Calculated properties

[CCSD(T) with measured sublimation enthalpies and rev-vdW-DF2's formation energy of the solid] reaction Cu(hfac)(vtms)(g) + 7/6 [AlH(CH3)2]3(g) → CuAl2(s) + Al(hfac)(CH3)2(g) + 1/2 Al(CH3)3(g) + vtms(g) + 7/2 CH4(g), hfac: hexafluoroacetylacetonate, vtms: vinyltrimethylsilane, SiC5H12: reaction enthalpy at 298 K = -2.78 eV
[PBEsol on HSE06 geometries] monoclinic ZrO2 (P21/c), Al on Zr's site next to N on O's site, charge +1, spin 1/2, on the O site with 3 Zr at a mean 2.09 Å, about C1 symmetry, nucleus: Zr with 7 O at 2.01 to 2.36 Å, 3.28 Å from the atom with the most spin (remark: this charge is never the stable one; the isotropic part lacks core polarization): b(⁹¹Zr) (axial hf coupling, A∥ = a + 2b) = -2.35 MHz
[DD-RSH-CAM] tetragonal GeSi3 (P-4m2, No. 115), Rh incorporated on the Si sublattice (Rh_Si), ordered alloy, Wyckoff position 1c coordinated by 4 Si atoms at 2.36 Å on average (remark: less sure for a partly filled d or f shell; a charge may not be stable; this method missed its lab check): (0/-) thermodynamic transition level below the conduction band edge = 0.22 eV
[LAK on r2SCAN geometries] a-GaZnO (Ga:Zn = 2:1), Zn atom (bonded to 5 O at 1.93 to 2.28 Å), quenched structure 5, no defects (remark: such values missed their lab check; a learned potential made the glass; the sign means little, as η is near 1): ⁶⁷Zn quadrupolar coupling constant C_Q = -33.9 MHz
[PBEsol ΔSCF on r2SCAN+rVV10 geometries] AlN(0001) with 0.75 F per top-layer Al atom, surface Al atom (bonded to 3 N, and to S of the adsorbate; 1.8 Å below the adsorbate-free surface's top heavy atom) beside intact adsorbed EtSH, 1.00 nm⁻² coverage (remark: its lab check passed, but had no case like this; the slab has an unscreened polarization field; the slab's own field lowers the top's lines by roughly 0.55 eV against the substrate's; its calibration, in a metal, may not carry over; a bond of the surface opens): Al 2p3/2 core ionization energy (relative to the vacuum level of the surface with no adsorbate, calibrated using one experimental peak) = 79.91 eV
[ωB97X-D3(BJ)] the transition state of the gas-phase protolysis WO2Cl2 + CH3SH → WO2(CH3S)Cl + HCl, singlet path: magnitude of ν_imag = 303 1/cm, Hirshfeld partial charge summed over the first reactant's atoms = -0.14 e
[r2SCAN+rVV10//rev-vdW-DF2] CH3CH(CH3)NH2/NiAl(100) (Al-terminated) (remark: the same calculation in rev-vdW-DF2 missed its lab check on binding energies): Gibbs free energy change on adsorption (harmonic) at 200 °C and 10 Pa = -0.32 eV, Gibbs free energy change on adsorption (harmonic) at 300 °C and 10 Pa = -0.07 eV, Gibbs free energy change on adsorption (harmonic) at 400 °C and 10 Pa = 0.18 eV
[LC-ωPBE-D3(BJ)/SMD//B3LYP-D4] HO2⁻ oxidation of the Si-Si bond in SiF3-Si(SiH3)(GeH3)2, a cluster model of SiGe, in water, reactants plus 3 explicit H2O, etchant conc. 1 M, multistep oxidative route (remark: this method missed its lab check): Gibbs free energy of activation ΔG‡ at 25 °C for the greatest climb from the reactants or any previously reached minimum = 58.5 kJ mol⁻¹, common logarithm of the transition-state theory (TST) rate per bond per second in 1 molar etchant at 25 °C = 2.5